{"compound": "Zr₃IrNi₂Zn₃", "space_group": "P6̄2m", "method": "SevenNet-l3i5 (machine-learned potential)", "elastic modulus C44 [GPa]": 50.31, "Poisson's ratio (Hill)": 0.438, "longitudinal acoustic velocity (polycrystalline average) [km s⁻¹]": 4.171, "shear sound speed (polycrystalline) [km s⁻¹]": 1.391, "Debye temperature from elastic constants [K]": 185.1}
{"compound": "BeZnGe₂As₄", "space_group": "I4̄", "method": "PET-MAD-S 1.6 (machine-learned potential)", "elastic modulus C44 [GPa]": 57.11, "Poisson's ratio (Hill)": 0.229, "longitudinal acoustic velocity (polycrystalline average) [km s⁻¹]": 5.011, "shear sound speed (polycrystalline) [km s⁻¹]": 2.971, "Debye temperature from elastic constants [K]": 353.8}
{"compound": "ScZr3In3", "space_group": "P63/m", "method": "PET-MAD-S 1.6 (machine-learned potential)", "elastic modulus C44 [GPa]": 20.30, "Poisson's ratio (Hill)": 0.351, "longitudinal acoustic velocity (polycrystalline average) [km s⁻¹]": 3.822, "shear sound speed (polycrystalline) [km s⁻¹]": 1.830, "Debye temperature from elastic constants [K]": 216.0}
{"compound": "CaScB₄", "space_group": "P6/mmm", "method": "PET-OMAD-S (machine-learned potential)", "elastic modulus C44 [GPa]": 104.0, "Poisson's ratio (Hill)": 0.164, "longitudinal acoustic velocity (polycrystalline average) [km s⁻¹]": 9.769, "shear sound speed (polycrystalline) [km s⁻¹]": 6.191, "Debye temperature from elastic constants [K]": 915.7}
{"compound": "LaPtI", "space_group": "P-3m1", "method": "PET-MAD-S 1.6+D3(BJ) (machine-learned potential)", "remark": "doubtful: it relaxed to a cell whose proportions differ from the given one's by over 8%", "elastic modulus C44 [GPa]": 9.59, "Poisson's ratio (Hill)": 0.386}
{"compound": "HP3-SiS₂", "method": "vdW-DF3-opt2", "elastic modulus C44 [GPa]": 39.27, "Poisson's ratio (Hill)": 0.225, "longitudinal acoustic velocity (polycrystalline average) [km s⁻¹]": 5.004, "shear sound speed (polycrystalline) [km s⁻¹]": 2.981, "Debye temperature from elastic constants [K]": 353.1}
{"compound": "FeNiCu2", "space_group": "P4mm", "method": "PET-OMat-S (machine-learned potential)", "elastic modulus C44 [GPa]": 94.59, "Poisson's ratio (Hill)": 0.319, "longitudinal acoustic velocity (polycrystalline average) [km s⁻¹]": 5.176, "shear sound speed (polycrystalline) [km s⁻¹]": 2.670, "Debye temperature from elastic constants [K]": 394.2}
{"compound": "Li₄NpO₅", "space_group": "I4/m", "method": "r²SCAN", "elastic modulus C44 [GPa]": 68.37, "maximum local spin moment [μB]": 0.961, "Poisson's ratio (Hill)": 0.232, "longitudinal acoustic velocity (polycrystalline average) [km s⁻¹]": 5.382, "shear sound speed (polycrystalline) [km s⁻¹]": 3.181, "Debye temperature from elastic constants [K]": 490.7}
{"compound": "In₄AlSb₅", "space_group": "I4̄m2", "method": "PET-OMat-S (machine-learned potential)", "elastic modulus C44 [GPa]": 26.15, "Poisson's ratio (Hill)": 0.298, "empirically predicted hardness H_V [GPa]": 2.865, "longitudinal acoustic velocity (polycrystalline average) [km s⁻¹]": 3.572, "shear sound speed (polycrystalline) [km s⁻¹]": 1.916, "Debye temperature from elastic constants [K]": 194.4}
{"compound": "Ti₃Ta₂Ru₄Co", "space_group": "P4mm", "method": "PET-OMat-S (machine-learned potential)", "elastic modulus C44 [GPa]": 75.95, "Poisson's ratio (Hill)": 0.340, "longitudinal acoustic velocity (polycrystalline average) [km s⁻¹]": 5.332, "shear sound speed (polycrystalline) [km s⁻¹]": 2.628, "Debye temperature from elastic constants [K]": 357.1}
{"compound": "Hf₂WTiC₄", "space_group": "R3m", "method": "PET-OMat-S (machine-learned potential)", "elastic modulus C44 [GPa]": 199.4, "Poisson's ratio (Hill)": 0.217, "longitudinal acoustic velocity (polycrystalline average) [km s⁻¹]": 6.622, "shear sound speed (polycrystalline) [km s⁻¹]": 3.981, "Debye temperature from elastic constants [K]": 583.0}
{"compound": "AuCu4", "space_group": "I4/m", "method": "PET-OMat-S (machine-learned potential)", "elastic modulus C44 [GPa]": 57.47, "Poisson's ratio (Hill)": 0.387, "longitudinal acoustic velocity (polycrystalline average) [km s⁻¹]": 4.025, "shear sound speed (polycrystalline) [km s⁻¹]": 1.728, "Debye temperature from elastic constants [K]": 246.7}